First-principles data

According to PBE, FeSi-type MnSi (-1.5% biaxial strain in the (001) plane) has a mass density of 6.065 g/cm^3, a mean nearest-neighbour distance of 2.274 Å, a shortest Si–neighbor distance in the first coordination shell of 2.274 Å, a longest Si bond length in the first coordination shell of 2.809 Å and an ε_⊥ (normal to the (001) plane) of 0.913 %. When unstrained MnSi (P213) is measured, the density is 5.9 g/cm³ (given as specific gravity).
At the PBEsol level, Sr2CaOsO6 (space group Fm-3m, No. 225) shows a mass density of 6.035 g/cm^3, a mean nearest-neighbour distance of 2.137 Å, a lattice parameter a of 8.203 Å and a ⟨d_NN⟩ (Ca site, 6-fold coordination) of 2.192 Å.